Simulation summary

Q: What does a constant relaxation time in r2SCAN give for K2CuRhCl6 (R-3) (temperature: 600)?
A: The intrinsic (undoped) thermoelectric power at 600 K is -154 μV K⁻¹.